| formula | case | theory | remark | result |
|---|---|---|---|---|
| MgPSe3 on InSe | - | r2SCAN+rVV10 with HSE06 band edges | this method failed a lab check: barrier for holes | valence band lineup (bottom layer measured from the top layer) 0.143 eV |
| Cmcm YGe(001) on Cm AlGa3N4(010) [wurtzite (11-20)] | - | r2SCAN+rVV10 | - | closest atomic contact across the interface 1.99 Å; interfacial dipole shift -1.17 eV |
| C-type Tm2O3(110)/ferroelectric orthorhombic HfO2(110) heterostructure | - | r2SCAN+rVV10 with HSE06 band edges | 4f levels left out | valence band lineup (film measured from the substrate) -0.12 eV; conduction band lineup (film measured from the substrate) -0.51 eV |
| interstitial O at the C49-TiSi2(010)/Si0.5Ge0.5(001) interface | impurity sheet density 1.62×10¹⁴ cm⁻² | DFT-r2SCAN | another sort of site lies lower; an idealized interface; this method failed its lab check | segregation energy from bulk Si0.5Ge0.5 -0.45 eV; ΔE_seg from C49-TiSi2 -2.76 eV; partition energy between C49-TiSi2 and Si0.5Ge0.5 (E in C49-TiSi2 minus E in Si0.5Ge0.5) 2.30 eV; change in electron barrier height upon doping 0.03 eV |
| cubic VN(100) on top of InSe(0001) [P-6m2] | - | r2SCAN+rVV10 | this method failed a lab check: work of separation | ideal work of separation 0.43 J/m² |
| NbB/ZnO(10-10) interface | - | r2SCAN with HSE06 band edges | this method failed its lab check | electron Schottky barrier 0.03 eV; hole Schottky barrier 2.47 eV |
| Hf3Mg/amorphous ZrO2 | - | DFT-r2SCAN | a learned potential made the glass | work function Φ of the detached electrode 3.520 eV; W_sep (unrelaxed) 3.711 J/m² |
| SiGe3 covered by amorphous Ga0.9Dy0.1O1.5 | - | r2SCAN with hybrid band edges | a learned potential made the glass; this method failed its lab check; 4f levels left out | CBO (barrier for electrons) 0.419 eV; VBO (barrier for holes) 3.65 eV |
| C2221 Y3TaO7(100) on Cmc21 Y3GaO6(110) | - | r2SCAN+rVV10 | - | ideal work of separation 1.86 J/m²; closest atomic contact across the interface 2.25 Å; interfacial dipole shift 0.11 eV |
| cubic InSb(110)/tetragonal Cu2HgGeS4(110) heterostructure | - | r2SCAN+rVV10 with HSE06 band edges | - | valence band lineup (film measured from the substrate) 0.55 eV; conduction band lineup (film measured from the substrate) -0.45 eV |
| GaN covered by amorphous Nb0.9Mg0.1O2.01N0.22 | - | r2SCAN with hybrid band edges | a learned potential made the glass | VBO (barrier for holes) 0.60 eV |
| crystalline TaZrN2 on amorphous HfO2 with 2 O/nm² between them | - | DFT-r2SCAN | a learned potential made the glass | work function Φ of the detached electrode 5.529 eV; W_sep (unrelaxed) 2.433 J/m² |